Calculated properties

HSE gives niobium replacing zirconium (Nb_Zr) in monoclinic ZrO₂ (charge -1, spin 1, about C1 symmetry, nucleus: Zr with 7 O at 2.05 to 2.29 Å, 3.43 Å from the atom with the most spin) (remark: not checked against measurements) a quadrupole coupling eQVzz/h of ⁹¹Zr of -20.5 MHz and a field-gradient asymmetry η of 0.67.